Computed values

According to r²SCANh, HfCaN₂ (R3̄m, rhombohedral) has an average volume per atom of 13.0 Å³/atom.

According to a search for surface states (r²SCAN), AlZn₂O₂N (Cmc2₁, orthorhombic) has a calculated in-gap extent of unoccupied surface states below the bulk CBM of 0.00 eV, a calculated intrusion of filled surface bands into the bulk gap of 0.11 eV and a calculated total extent of surface states into the band gap of 0.11 eV.

At the DFT-r2SCAN level, Pt₂Co₅ (C2/m, monoclinic) shows a total magnetic moment per atom of 1.47 μB per atom.

At the DFT-r2SCAN level, TaYN₂ (Pnma, orthorhombic) shows a total magnetic moment per atom of 0.00 μB per atom.

According to DFT-HSE06, Bi₁₅Gd₁₆PO₄₈ (R3, rhombohedral) has a calculated band-gap energy of 3.60 eV.

According to r²SCAN+U, FeNi₂SbO₆ (R3, rhombohedral) has a shear modulus of elasticity of 85 GPa and a Young's modulus (Y) of 222 GPa.

According to r²SCAN+rVV10, BiSc3S6 (P21/m) has a total magnetic moment per atom of 0.00 μB per atom.

At the DFT-r2SCAN level, the (101̄) ordered Ga₂TeSe₃.₈₇₅S₀.₁₂₅ surface (Cm, monoclinic) shows a specific surface energy of 0.23 J/m2.

According to r²SCAN+rVV10, the (010) Pb₂IrLa₅ surface (Pbam, orthorhombic) has a WF of 2.87 eV.

At the DFT-HSE06 level, MgTa2N4 (Cmcm) shows a calculated band-gap energy of 1.33 eV.

According to DFT-r2SCAN, CoHg₇Cu₈Ag₈Ge₈S₃₂ (I4̄, tetragonal) has an average volume per atom of 21.2 Å³/atom.

At the DFT-HSE06 level, Cu2MgGeSe4 (I-42m) shows a calculated E_g (direct) of 1.22 eV.

According to DFT-r2SCAN, a neutral vacant N site in Hf₆ZnN₄ (Cmcm, orthorhombic) (N-rich) has a defect formation energy of 3.38 eV.

According to r²SCAN+U, Ba16Mn7TiO32 (C2/m) has a bulk modulus of 108 GPa.

According to r²SCAN+rVV10, MgCuAs (Pnma) has a calculated E_g (direct) of 0.28 eV.

According to r²SCAN+rVV10, the (001) La₄N₃ surface (C2/m, monoclinic) has a WF of 2.61 eV.

According to DFT-r2SCAN, Na2Ti2Si2O9 (Pbcn) has a bulk modulus of 110 GPa.

According to DFT-r2SCAN, NdCd (Pm-3m) (remark: 4f moments left out) has a total magnetic moment per atom of 0.26 μB per atom.

According to DFT-r2SCAN, WRu₂Si (P4/mmm, tetragonal) has an average volume per atom of 13.5 Å³/atom.

According to the study of adsorption in HSE06 (starting from r²SCAN+rVV10's structures), the (010) CdAg₂SiTe₃Se surface (Cm, monoclinic) has an energy of adsorption of CO from the Heyd–Scuseria–Ernzerhof (HSE06) functional of -0.11 eV.

According to DFT-r2SCAN, the (201̄) Ni₇CoSi₈ surface (P1̄, triclinic) (no spin) has a specific surface energy of 2.09 J/m2.

According to DFT-r2SCAN, Ta₄Mn₂Zn₃O₁₆ (P1, triclinic) has a density of 7.44 g cm⁻³, a ΔE vs. competing phases of 56 meV per atom and a cohesion energy of 6.04 eV/atom.

At the DFT-r2SCAN level, Pr2ErSi2 (P4/mbm) shows an average volume per atom of 25.8 Å³/atom.

At the DFT-r2SCAN level, Ta₂Si (I4/mcm, tetragonal) shows a bulk modulus of 229 GPa.